* InGaZnO4 quenched into the amorphous state at 270 K ps⁻¹, O atom (bonded to 3 In; to 3 In and 1 Zn without the defect; 3.18 Å from the defect) at interstitial H (charge -1; as a hydroxyl; nearest metals Ga at 2.5 Å, In at 2.7 Å, Zn at 3.0 Å, In at 3.4 Å and In at 3.5 Å): LAK on r²SCAN geometries (remark: such values missed their lab check; a learned potential made the glass; it may ionize in a larger cell; metals trap two of the electrons, and in HSE06 such forms are almost never as stable as charge +1) quadrupole coupling C_Q of ¹⁷O 3.04 MHz